Simulation summary

amorphous InGaZnO4 of low density (4.75 g/cm³), defect-free
functional: r2SCAN ΔSCF
remark: such values missed their lab check; a learned potential made the glass
change in the mean binding-energy difference O 1s less Ga 2p (relative to crystalline β-Ga2O3, mean over 8 quenched samples): -0.25 eV
change in the mean binding-energy difference O 1s less Ga 2p (relative to crystalline β-Ga2O3, lowest of 8 quenched samples): -0.34 eV
change in the mean binding-energy difference O 1s less Ga 2p (relative to crystalline β-Ga2O3, highest of 8 quenched samples): -0.14 eV
1 × standard deviation of the change in the average binding-energy difference, O 1s minus Ga 2p, over 8 melt-quenched models: 0.07 eV
change in the mean binding-energy difference O 1s less In 3d (relative to crystalline In2O3, mean over 8 quenched samples): 0.11 eV
change in the mean binding-energy difference O 1s less In 3d (relative to crystalline In2O3, lowest of 8 quenched samples): 0.04 eV

amorphous mixed oxide of indium, gallium and zinc in the atomic proportions 2:1:2, In atom (bonded to 6 O; 2.70 Å from the defect) at an O vacancy (charge +2; the missing O was bonded to 3 In and 1 Zn; nearest metals In at 2.1 Å, Zn at 2.1 Å, In at 2.3 Å, In at 2.7 Å and In at 3.3 Å)
functional: HSE06 on r2SCAN geometries
remark: such values missed their lab check, which had only other elements; a learned potential made the glass
¹¹⁵In nuclear quadrupole coupling constant (C_Q): -271 MHz

PtLuP (space group #187), at the r2SCAN equilibrium geometry
functional: HSE06 + Boltzmann transport with a constant mean free path
remark: not checked against measurements; the lattice has imaginary phonons at 295 K in one or more functionals
orbital contribution to the transverse MR ratio (3-axis avg., B·λ = 100 T·nm): 0.24 %
orbital contribution to the transverse MR ratio (3-axis avg., B·λ = 1000 T·nm): 12 %
longitudinal orbital MR (three-axis average, field × mean free path = 100 T nm): 0.036 %
longitudinal orbital MR (three-axis average, field × mean free path = 1000 T nm): 2.1 %

O-O dimer formed by self-trapped holes (peroxide, defect charge +2) in an amorphous oxide with cation ratio In:Ga:Zn = 1:4:1, on atoms up to a few Å from a valence-band-edge O atom initially bound to Ga at 1.80 Å, In at 2.07 Å and Zn at 2.09 Å
functional: hybrid DFT (HSE06)
remark: a learned potential made the glass; not checked against measurements, and a related check on crystals missed; one site in one model; includes a lasting rearrangement of the glass
transition level (0/2+) below Ec: 1.92 eV
transition level (0/2+) above Ev: 1.07 eV